Simulation summary

DFT-r2SCAN gives tetragonal Cu2SiTe3 (I-4m2, No. 119) a formation energy of 0.00 eV per atom.
DFT-r2SCAN gives rhombohedral Ta27Fe24Si (R-3m, No. 166) a formation energy of -0.12 eV per atom.
DFT-r2SCAN gives orthorhombic NiHg3 (Fmmm, No. 69) a formation energy of 0.04 eV per atom.
DFT-r2SCAN gives hexagonal Mn2AsTe (P-6m2, No. 187) a formation energy of -0.40 eV per atom.
DFT-HSE06 gives orthorhombic YSeF (Cmcm, No. 63) a formation energy of -3.11 eV per atom.
DFT-r2SCAN gives monoclinic Cu2PdGeO4 (C2/m, No. 12) a formation energy of -0.95 eV per atom.
DFT-r2SCAN gives tetragonal NaHf2Ta4Bi2 (I4/mmm, No. 139) a formation energy of -0.11 eV per atom.
DFT-r2SCAN gives monoclinic Ti4Ta2AuC4Cl3 (C2/m, No. 12) a formation energy of -1.15 eV per atom.
DFT-r2SCAN predicts that orthorhombic YAgSe2 (Pnma, No. 62) has a formation energy of -1.43 eV per atom.
r2SCAN+rVV10 predicts that cubic Mg5Sn3P6Te2 (I-43m, No. 217) has a formation energy of -0.53 eV per atom.
DFT-r2SCAN predicts that Sc2WMo4 (I4/mmm) has a formation energy of 0.03 eV per atom.
DFT-r2SCAN gives cubic MgHfIr2 (Fm-3m, No. 225) a formation energy of -0.91 eV per atom.
DFT-r2SCAN gives trigonal Cs2Sc9Te12 (P-31m, No. 162) a formation energy of -1.43 eV per atom.
DFT-r2SCAN predicts that monoclinic Ni18ZnGa11Al6 (Pm, No. 6) has a formation energy of -0.47 eV per atom.
DFT-r2SCAN gives InGa4N5 (I-4) a formation energy of -0.51 eV per atom.
DFT-r2SCAN gives trigonal MgTiTa2N4 (P-3m1, No. 164) a formation energy of -1.50 eV per atom.
r2SCAN+rVV10 gives CdAl2SiP4 (Pmn21) a formation energy of -0.50 eV per atom.
r2SCAN+rVV10 predicts that trigonal (H3O)Hg(HF)F3 (P-3m1, No. 164) has a formation energy of -1.43 eV per atom.
r2SCANh gives triclinic Cd7InP16 (P1, No. 1) (NSP calculation) a formation energy of -0.18 eV per atom.
r2SCAN+rVV10 predicts that trigonal Mg2ZnO3 (P-3m1, No. 164) has a formation energy of -2.55 eV per atom.
DFT-r2SCAN predicts that orthorhombic GdNiO3 (Pnma, No. 62) has a formation energy of -2.46 eV per atom.
DFT-PBEsol predicts that orthorhombic YGe (Pnma, No. 62) has a formation energy of -0.97 eV per atom.
DFT-HSE06 gives triclinic Pb16PtZr16O47 (P1, No. 1) a formation energy of -2.47 eV per atom.
DFT-r2SCAN gives orthorhombic ThCuAu8 (Cmcm, No. 63) a formation energy of -0.28 eV per atom.
r2SCAN+U predicts that Li7Fe11O20 (C2/m) has a formation energy of -1.84 eV per atom.
DFT-PBEsol predicts that Sc2Ni2In (Cmmm) has a formation energy of -0.55 eV per atom.
DFT-r2SCAN predicts that rhombohedral Zr6C5As2 (R-3m, No. 166) has a formation energy of -0.89 eV per atom.
DFT-r2SCAN predicts that Cu7Se4 (I41) has a formation energy of -0.14 eV per atom.
DFT-r2SCAN gives monoclinic Mg2ReN3 (C2/m, No. 12) a formation energy of -0.68 eV per atom.
DFT-r2SCAN predicts that cubic VCoRuGa (F-43m, No. 216) has a formation energy of -0.38 eV per atom.
DFT-PBEsol gives tetragonal Co4Ni3Pt8 (I4/mmm, No. 139) a formation energy of -0.09 eV per atom.
DFT-r2SCAN predicts that monoclinic Li2PbO3 (C2/c, No. 15) has a formation energy of -1.58 eV per atom.